Computed values

We ran HSE06 on r²SCAN geometries on an O atom (bonded to 1 In, 1 Ga and 2 Zn at 1.94 to 2.16 Å) in InGaZnO4 (amorphous, low density, 5.24 g/cm³) (non-defective cell, melt-quench realization 1) (remark: such values missed their lab check; a learned potential made the glass; the sign means little, as η is near 1) and found that its nuclear quadrupole coupling constant C_Q of ¹⁷O is 2.93 MHz.